First-principles data

Calculations on Rh on Ga's site in zinc-blende GaAs in F-43m (in its lowest form at each charge) with DD-r2SCAN (remark: the spin is unsure) yield a (+1/0) thermodynamic transition level above the valence band edge of 0.39 eV, a pressure coefficient of ε(+1/0) − E<sub>V</sub> of 0 meV/GPa and a pressure coefficient of the depth of the (+1/0) charge transition level below the conduction band edge of 114 meV/GPa.